Simulation summary

According to LAK ΔSCF on r²SCAN geometries, a Zn atom (neighbours O at 1.91, 1.93 and 2.09 Å; H at 1.72 Å; nearest metal In at 3.16 Å; 1.72 Å from the defect) at an O vacancy holding one H (charge +1; as H on metal; the missing O was bonded to 2 In and 1 Zn; nearest metals Zn at 1.9 Å, In at 2.1 Å, In at 2.3 Å, Ga at 3.2 Å and Ga at 3.3 Å) in amorphous InGaZnO4 cooled from the melt at 270 K/ps (remark: not checked against measurements; a learned potential made the glass; without the cell's charged background, about 0.2 eV higher per unit of positive charge) has a core-level Zn 2p binding-energy shift (relative to its element's mean in the defect-free film) of -0.11 eV.